Simulation summary

crystal	symmetry	theory	result
K3B6O10Cl	R3m	r2SCAN	mean K Bader volume 19.8 Å³; mean B Bader volume 1.4 Å³; mean O Bader volume 15.1 Å³; mean Cl Bader volume 40.4 Å³
FePtP	P4/nmm, No. 129	r2SCAN	mean Fe Bader volume 9.4 Å³; mean Pt Bader volume 17.3 Å³; mean P Bader volume 12.6 Å³
KGa(PO4)F	Pna21	r2SCAN	mean K Bader volume 19.5 Å³; mean Ga Bader volume 6.7 Å³; mean P Bader volume 2.8 Å³; mean O Bader volume 15.2 Å³; mean F Bader volume 13.0 Å³
K3NaMg2Pb2	Pm, No. 6	r2SCAN	mean K Bader volume 26.5 Å³; mean Na Bader volume 14.9 Å³; mean Mg Bader volume 21.3 Å³; mean Pb Bader volume 83.5 Å³
La2Ag3Zn4In	P-4m2, No. 115	r2SCAN	mean La Bader volume 24.0 Å³; mean Ag Bader volume 23.5 Å³; mean Zn Bader volume 18.0 Å³; mean In Bader volume 23.9 Å³
C7H11N3O3	P-1, No. 2	r²SCAN+rVV10	mean C Bader volume 8.6 Å³; mean H Bader volume 4.3 Å³; mean O Bader volume 19.0 Å³; mean N Bader volume 12.8 Å³
Cs3SmHo2S6	C2/m, No. 12	r²SCAN+rVV10	mean Cs Bader volume 35.0 Å³; mean Sm Bader volume 17.9 Å³; mean Ho Bader volume 15.5 Å³; mean S Bader volume 31.9 Å³
TbB2C2	P4/mbm, No. 127	r2SCAN	mean Tb Bader volume 14.9 Å³; mean B Bader volume 3.6 Å³; mean C Bader volume 14.6 Å³
LaYCo2	Amm2, No. 38	r2SCAN	mean La Bader volume 25.7 Å³; mean Y Bader volume 18.9 Å³; mean Co Bader volume 23.6 Å³
C15 HfZn2	Fd-3m	r2SCAN	mean Hf Bader volume 16.9 Å³; mean Zn Bader volume 15.7 Å³
YbPt	Pnma	r2SCAN	mean Yb Bader volume 15.7 Å³; mean Pt Bader volume 27.8 Å³
Ca12Co7FeO24	P2, No. 3	r²SCAN+U	mean Ca Bader volume 11.1 Å³; mean Co Bader volume 7.8 Å³; mean Fe Bader volume 8.6 Å³; mean O Bader volume 12.3 Å³
FeW2Cl10	C2/c	r²SCAN+U+rVV10	mean Fe Bader volume 10.8 Å³; mean W Bader volume 13.2 Å³; mean Cl Bader volume 27.8 Å³
MgZn2O3	Cc	r2SCAN	mean Mg Bader volume 5.0 Å³; mean Zn Bader volume 10.7 Å³; mean O Bader volume 14.8 Å³
YZnGa	Imm2, No. 44	r2SCAN	mean Y Bader volume 16.4 Å³; mean Zn Bader volume 20.5 Å³; mean Ga Bader volume 23.3 Å³
Ba3Fe2Sn7	Cmmm, No. 65	r2SCAN	mean Ba Bader volume 27.3 Å³; mean Fe Bader volume 18.0 Å³; mean Sn Bader volume 32.7 Å³
Sc6C2O	C2/m, No. 12	r2SCAN	mean Sc Bader volume 15.8 Å³; mean C Bader volume 18.6 Å³; mean O Bader volume 13.2 Å³
Ti3GeN2	P63/mmc, No. 194	r2SCAN	mean Ti Bader volume 8.8 Å³; mean Ge Bader volume 20.5 Å³; mean N Bader volume 11.3 Å³
Sc4SnCBi	Cmcm, No. 63	r2SCAN	mean Sc Bader volume 12.1 Å³; mean Sn Bader volume 42.6 Å³; mean C Bader volume 16.9 Å³; mean Bi Bader volume 42.5 Å³
CuMnSnS4	Imma, No. 74	r2SCAN	mean Cu Bader volume 14.2 Å³; mean Mn Bader volume 10.3 Å³; mean Sn Bader volume 14.4 Å³; mean S Bader volume 24.0 Å³
Sc4Ir2Au	R-3m, No. 166	r2SCAN	mean Sc Bader volume 11.2 Å³; mean Ir Bader volume 32.8 Å³; mean Au Bader volume 24.1 Å³
Zr5In3	Cmmm, No. 65	r2SCAN	mean Zr Bader volume 19.6 Å³; mean In Bader volume 26.8 Å³
YScGe2	Pmc21, No. 26	r2SCAN	mean Y Bader volume 16.2 Å³; mean Sc Bader volume 13.1 Å³; mean Ge Bader volume 27.2 Å³
4Ha-TaSe2	-	r²SCAN+rVV10	mean Ta Bader volume 13.9 Å³; mean Se Bader volume 26.5 Å³
Au3Sn2Sb2	C2/m	r²SCAN+rVV10	mean Au Bader volume 24.5 Å³; mean Sn Bader volume 22.9 Å³; mean Sb Bader volume 26.1 Å³
Sr3In2O5F2	I4/mmm	r2SCAN	mean Sr Bader volume 18.1 Å³; mean In Bader volume 11.1 Å³; mean O Bader volume 14.8 Å³; mean F Bader volume 17.6 Å³
FeCo3Ga2	P-3m1, No. 164	r2SCAN	mean Fe Bader volume 10.6 Å³; mean Co Bader volume 11.9 Å³; mean Ga Bader volume 11.6 Å³
BaCa2Au9	R-3m, No. 166	r2SCAN	mean Ba Bader volume 24.6 Å³; mean Ca Bader volume 14.3 Å³; mean Au Bader volume 23.0 Å³
Ba3Ir2Si4	C2/m	r2SCAN	mean Ba Bader volume 28.2 Å³; mean Ir Bader volume 29.9 Å³; mean Si Bader volume 19.9 Å³
La7BiS5	Cmcm, No. 63	r²SCAN+rVV10	mean La Bader volume 25.1 Å³; mean Bi Bader volume 45.2 Å³; mean S Bader volume 28.0 Å³
Cs2TlZn2F7	I4/mmm, No. 139	r2SCAN	mean Cs Bader volume 32.5 Å³; mean Tl Bader volume 24.4 Å³; mean Zn Bader volume 8.7 Å³; mean F Bader volume 13.5 Å³
Bi2RhS4Cl	C2/m, No. 12	r²SCAN+rVV10	mean Bi Bader volume 21.5 Å³; mean Rh Bader volume 14.5 Å³; mean S Bader volume 23.2 Å³; mean Cl Bader volume 26.8 Å³